1. LiSrPuBr₆ (P3̄1c, #163): r2SCAN+U convex hull distance ΔE_hull 19 meV atom⁻¹, ρ 4.54 g/cm3
2. Ir2HfAl (I4/mmm): r2SCAN calculated band gap in the presence of spin-orbit coupling 0.00 eV
3. MoRh₂Cu (I4/mmm, #139): r2SCAN Vzz(Cu) -2.49 ×10²¹ V/m², EFG asymmetry (Cu) 0.00, abs(CQ) for Cu 13.2 MHz, Cu NQR frequency ν_NQR (highest line) 6.62 MHz
4. Ag₂In₂SnS₆ (C2/m, #12), 119Sn Mössbauer effect: r2SCAN Sn isomer shift relative to CaSnO₃ or SnO₂ 1.22 mm/s, quadrupole splitting ΔEQ of Sn -0.16 mm/s, Vzz(Sn) 1.72 ×10²¹ V/m², EFG asymmetry (Sn) 0.83
5. C₇H₆AgClO₃ (C2/c, #15): r2SCAN+rVV10 cell volume per atom 10.8 Å^3/atom
6. AgAu₂Zn (Cmmm, #65): r2SCAN mean imaginary part of the interband dielectric function from 800 to 2500 nm 34
7. C₁₀H₂₀N₂NiS₄ (P2₁/c, #14): r2SCAN+rVV10 mean net atomic charge of N from Bader analysis -1.28 e, mean net atomic charge of H from Bader analysis 0.04 e, mean net atomic charge of Ni from Bader analysis 0.56 e, mean net atomic charge of C from Bader analysis 0.17 e, mean net atomic charge of S from Bader analysis -0.09 e
8. BaPdZnIn (R3m, #160): r2SCAN Re(ε) at 633 nm -9.0, imaginary dielectric function ε2(633 nm) 10
9. LaYRu₂Sn₂ (Cm, #8): r2SCAN mean imaginary part of the interband dielectric function from 800 to 2500 nm 31
10. Hf3Co6Al2 (Im-3m): r2SCAN heat of formation -0.36 eV per atom
11. Mg₂Zn₄Ga₅ (Immm, #71): r2SCAN Re(ε) at 633 nm -37, imaginary dielectric function ε2(633 nm) 28
12. ScFe₃B₄ (Cmcm, #63): r2SCAN net magnetic moment μ 0.00 μ_B/atom